Calculated properties

We ran LDA on ordered Hf$_{0.5}$Ti$_{0.5}$O$_{2}$ (space group Pmc2$_{1}$, #26) and found that its atomic volume is 17.8 A^3/atom.
We ran HSE06@PBE on TlSe-type InKS$_{2}$ (space group I4/mcm, #140) and found that its calculated band gap is 3.17 eV.